formula; symmetry; system; functional; remark; result; experiment
K2NiF6; Fm-3m, cubic; cell parameters taken from Rb2NiF6; HSE06; -; computed smallest direct gap 4.193 eV; -
GaLuO3; Imm2, orthorhombic; -; PBE; without LO-TO splitting; maximum zone-center phonon frequency (no LO-TO splitting) 730 cm^-1; -
PtAl; P4/mmm; -; PBEsol; -; electronic density of states near the Fermi level (within about 0.4 eV) 0.330 states/eV per atom; -
Pt4FeAl3; P3m1; -; MACE-MPA-0 (machine-learned potential); -; bulk modulus 168 GPa; -
InAl2Sb3; P3m1, trigonal; -; GW (G0W0@PBE); -; computed energy gap 1.1 eV; -
Nb2C; P-3m1; +1.5% uniaxial strain along [11-20]; PBE; -; "unit cell dimension a 3.122 Å; lattice parameter c 4.968 Å; calculated density 7.744 g/cm^3; average nearest-neighbor distance 2.177 Å; d_min(C–first shell) 2.177 Å; longest C–neighbour distance in the first coordination sphere 2.206 Å"; "unstrained Nb2C (Mo2C type, P-3m1): density = 7.85 g/cm³ (x-ray); unstrained Nb2C (Mo2C type, pseudohexagonal, P-3m1): a = 3.128, c = 4.974 Å"
ordered MoSe0.5Te1.5; -; nanosheet, in-plane εxx = εyy = +0.75%; rSCAN; doubtful; work function Φ 4.6 eV; -
MgSiN2; P3m1; on the lattice of MgGeN2; PBE+D3(BJ); doubtful; hole eff. mass (directional harmonic avg.) 0.881 mₑ; -
ordered Ge0.625Si0.375; R3m, rhombohedral; -; Tersoff (force field); -; V/N 22 Å3/atom; -
GeSi2C2; R3m, rhombohedral; ε_biax = +0.8% in the (0001) plane; PBEsol; -; V/N 13 Å3/atom; -
PbMnTi2O6; P4/mmm; -; PBEsol; -; "calculated density 6.551 g/cm^3; average nearest-neighbor distance 2.069 Å; unit cell dimension a 3.863 Å; lattice parameter c 7.710 Å; average nearest-neighbor distance at the 12-coordinate Mn site 2.676 Å"; -
rhombohedral Al4C3; -; (0001)-plane biaxial strain: +4.5%, cell clamped out of plane; PET-MAD-S 1.6+D3(BJ) (machine-learned potential); -; "E(ε) − E(0) 54.60 meV atom⁻¹; mean in-plane stress (negative in compression) 15.54 GPa"; -
ZrTiNi2Si4; Pm, monoclinic; ε_biax = +4.5% in the (010) plane; PET-OMat-S (machine-learned potential); -; "E(ε) − E(0) 32.63 meV atom⁻¹; mean in-plane stress (negative in compression) 7.783 GPa"; -
ordered Si0.5Sn0.5; Cm, monoclinic; ε_biax = +3% in the (001) plane; revTPSS; -; "electronic density of states near the Fermi level (within about 0.4 eV) 0.426 states/eV per atom; mean in-plane stress (negative in compression) 1.750 GPa"; -
InLiO; P4/mmm, tetragonal; ε_biax = +0.5% in the (001) plane; PBEsol; -; "unit cell dimension a 2.996 Å; lattice parameter c 4.455 Å; calculated density 5.721 g/cm^3; average nearest-neighbor distance 2.155 Å; d_min(Li–first shell) 2.118 Å; longest Li–neighbour distance in the first coordination sphere 2.118 Å"; -
Rb2Bi3; Fmmm, orthorhombic; -; PBE; -; electronic density of states near the Fermi level (within about 0.2 eV) 0.307 states/eV per atom; -